Calculated properties

Within r2SCAN meta-GGA, AsBiC2Ti4 in P-6m2 is found to have a zz component of the C electric-field-gradient tensor in its principal axis system of 0.22 ×10²¹ V/m², an EFG asymmetry parameter η at the C site of 0.00, a zz component of the Bi electric-field-gradient tensor in its principal axis system of -63.0 ×10²¹ V/m², an EFG asymmetry parameter η at the Bi site of 0.00, a magnitude of e²qQ/h at the Bi site of 643 MHz and a highest Bi NQR frequency of 107 MHz. Within r2SCAN meta-GGA, Ge6Ni6Zr in P6/mmm is found to have a zz component of the Zr electric-field-gradient tensor in its principal axis system of -4.96 ×10²¹ V/m², an EFG asymmetry parameter η at the Zr site of 0.00, a magnitude of e²qQ/h at the Zr site of 21.1 MHz, a highest Zr NQR frequency of 6.33 MHz, a zz component of the Ni electric-field-gradient tensor in its principal axis system of 2.46 ×10²¹ V/m² and an EFG asymmetry parameter η at the Ni site of 0.73. Cl5Cs2GeLi in Cmc2_1 was studied in r2SCAN+rVV10, where its zz component of the Li electric-field-gradient tensor in its principal axis system equals 0.127 ×10²¹ V/m², its EFG asymmetry parameter η at the Li site equals 0.15, its magnitude of e²qQ/h at the Li site equals 0.123 MHz, its highest Li NQR frequency equals 0.062 MHz, its zz component of the Ge electric-field-gradient tensor in its principal axis system equals -7.59 ×10²¹ V/m² and its EFG asymmetry parameter η at the Ge site equals 0.27. Within r2SCAN meta-GGA, MgVRh2 in P4/mmm is found to have a zz component of the Mg electric-field-gradient tensor in its principal axis system of -0.01 ×10²¹ V/m², a zz component of the V electric-field-gradient tensor in its principal axis system of -1.70 ×10²¹ V/m², an EFG asymmetry parameter η at the V site of 0.91, a magnitude of e²qQ/h at the V site of 2.14 MHz, a highest V NQR frequency of 0.419 MHz and a zz component of the Rh electric-field-gradient tensor in its principal axis system of -2.03 ×10²¹ V/m².